{"compound": "W(110) (clean surface)", "system": "(cyclopentadienyl)tris(dimethylamido)hafnium adsorbed, 1.13 nm² supercell", "method": "r2SCAN+rVV10", "remark": "crowded by its periodic images; the adsorbed molecule has a nearly broken bond", "change in the cell's dipole moment on adsorption (positive if its positive end points outward) [e Å]": 1.16, "change in work function upon adsorption [eV]": -1.85, "zero-point energy (ZPE) contribution to the adsorption energy [eV]": -0.13, "entropy of adsorption in the harmonic approximation at 250 °C and 1 bar [J/(mol K)]": -264}
{"compound": "a-SiO2 with 4.1 F/nm²", "system": "tricarbonyl(trimethylenemethane)ruthenium adsorbed, 1.45 nm² supercell", "method": "r2SCAN+rVV10", "remark": "one patch of a glass that a learned potential made; the slab has a lower form", "change in the cell's dipole moment on adsorption (positive if its positive end points outward) [e Å]": 0.10, "zero-point energy (ZPE) contribution to the adsorption energy [eV]": 0.03, "entropy of adsorption in the harmonic approximation at 250 °C and 1 bar [J/(mol K)]": -178}
{"compound": "β-Si3N4(0001) with 6.0 OH and 6.0 NH per nm², carrying the product of Ru(dmbd)(CO)3 → Ru(dmbd)(CO)2* + CO", "system": "H2 adsorbed, 1.50 nm² supercell", "method": "r2SCAN+rVV10", "remark": "the slab has a lower form", "change in the cell's dipole moment on adsorption (positive if its positive end points outward) [e Å]": 0.00, "zero-point energy (ZPE) contribution to the adsorption energy [eV]": 0.06, "entropy of adsorption in the harmonic approximation at 250 °C and 1 bar [J/(mol K)]": -72}
{"compound": "amorphous WO3 with 4.1 OH per nm² (a model of tungsten's native oxide)", "system": "(cyclopentadienyl)trimethoxohafnium adsorbed, 1.46 nm² cell", "method": "r2SCAN+rVV10", "remark": "a structure isn't fully relaxed; one patch of a glass that a learned potential made; the adsorbed molecule has a nearly broken bond", "change in the cell's dipole moment on adsorption (positive if its positive end points outward) [e Å]": 0.93, "zero-point energy (ZPE) contribution to the adsorption energy [eV]": 0.12, "entropy of adsorption in the harmonic approximation at 250 °C and 1 bar [J/(mol K)]": -286}
{"compound": "amorphous Si2N2O with 1.7 NH2, 3.4 OH and 3.4 NH per nm²", "system": "aniline adsorbed, 1.18 nm² cell", "method": "r2SCAN+rVV10", "remark": "one patch of a glass that a learned potential made; the slab has a lower form", "change in the cell's dipole moment on adsorption (positive if its positive end points outward) [e Å]": -0.09, "zero-point energy (ZPE) contribution to the adsorption energy [eV]": 0.04, "entropy of adsorption in the harmonic approximation at 250 °C and 1 bar [J/(mol K)]": -173}
{"compound": "clean TiN(100)", "system": "tricarbonyl(2,3-dimethylbutadiene)ruthenium adsorbed, 1.16 nm² supercell", "method": "r2SCAN+rVV10", "change in the cell's dipole moment on adsorption (positive if its positive end points outward) [e Å]": -0.33, "change in work function upon adsorption [eV]": 0.48, "zero-point energy (ZPE) contribution to the adsorption energy [eV]": -0.01, "entropy of adsorption in the harmonic approximation at 250 °C and 1 bar [J/(mol K)]": -240}
{"compound": "Cu2O(100) surface bearing 5.6 bridging OH groups per nm², representing the native oxide of copper", "system": "tetrakis(tert-butoxo)hafnium adsorbed, 1.43 nm² supercell", "method": "r2SCAN+rVV10", "remark": "crowded by its periodic images; includes a rearrangement of the surface", "change in the cell's dipole moment on adsorption (positive if its positive end points outward) [e Å]": 0.18, "zero-point energy (ZPE) contribution to the adsorption energy [eV]": 0.08, "entropy of adsorption in the harmonic approximation at 250 °C and 1 bar [J/(mol K)]": -293}
{"compound": "Cu(100) (clean surface)", "system": "H2 adsorbed, 1.01 nm² supercell", "method": "r2SCAN+rVV10", "change in the cell's dipole moment on adsorption (positive if its positive end points outward) [e Å]": 0.12, "change in work function upon adsorption [eV]": -0.23, "zero-point energy (ZPE) contribution to the adsorption energy [eV]": 0.08, "entropy of adsorption in the harmonic approximation at 250 °C and 1 bar [J/(mol K)]": -96}
{"compound": "amorphous Al2O3 with 7.2 OH/nm²", "system": "(1-ethyl-1,4-cyclohexadiene)(ethylbenzene)ruthenium adsorbed, 1.11 nm² supercell", "method": "r2SCAN+rVV10", "remark": "one patch of a glass that a learned potential made; the slab has a lower form", "change in the cell's dipole moment on adsorption (positive if its positive end points outward) [e Å]": 0.13, "zero-point energy (ZPE) contribution to the adsorption energy [eV]": 0.04, "entropy of adsorption in the harmonic approximation at 250 °C and 1 bar [J/(mol K)]": -205}
{"compound": "amorphous HfO2 with 6.7 OH/nm²", "system": "H2O adsorbed on a full inhibitor layer of butylphosphonic acid (bound by BuPO3H2 + OH* → PC4H10O3* + H2O; 3.3 per nm²), 1.19 nm² supercell", "method": "r2SCAN+rVV10", "remark": "includes a rearrangement of the surface; one patch of a glass that a learned potential made", "change in the cell's dipole moment on adsorption (positive if its positive end points outward) [e Å]": 0.09, "zero-point energy (ZPE) contribution to the adsorption energy [eV]": 0.11, "entropy of adsorption in the harmonic approximation at 250 °C and 1 bar [J/(mol K)]": -164}
{"compound": "a-MoO3 with 4.1 OH/nm² (Mo native oxide model)", "system": "butanal adsorbed, 1.46 nm² supercell", "method": "r2SCAN+rVV10", "remark": "one patch of a glass that a learned potential made", "change in the cell's dipole moment on adsorption (positive if its positive end points outward) [e Å]": 0.58, "zero-point energy (ZPE) contribution to the adsorption energy [eV]": 0.07, "entropy of adsorption in the harmonic approximation at 250 °C and 1 bar [J/(mol K)]": -177}
{"compound": "Ru(0001) (clean surface)", "system": "NH3 adsorbed on a full inhibitor layer of butanethiol (bound by BuSH → C4H9S* + ½ H2; 5.7 per nm²), 1.57 nm² supercell", "method": "r2SCAN+rVV10", "remark": "includes a rearrangement of the surface", "change in the cell's dipole moment on adsorption (positive if its positive end points outward) [e Å]": 0.18, "change in work function upon adsorption [eV]": -0.23, "zero-point energy (ZPE) contribution to the adsorption energy [eV]": 0.13, "entropy of adsorption in the harmonic approximation at 250 °C and 1 bar [J/(mol K)]": -156}